NbMoSi2C4 in P3m1, P3m1 order with 10% unlike pairs; r²SCAN; E_form: 0.0 eV atom⁻¹
K2MnI6 in Fm-3m; r²SCAN; E_form: -1.1 eV atom⁻¹
ordered Mg₀.₅Hg₀.₂₅Zn₀.₂₅Te in Pm, No. 6; DFT-LDA (remark: doubtful: it includes the strain energy of another functional's geometry); E_form: -0.5 eV atom⁻¹
PtNi2CuGa4 in P4mm; HSE; density of states within about 0.2 eV of the Fermi energy: 0.263 states/eV per atom; elastic constant C11: 145.1 GPa; elastic constant C12: 154.5 GPa; elastic constant C13: 147.1 GPa; elastic constant C33: 164.4 GPa; elastic constant C44: 61.99 GPa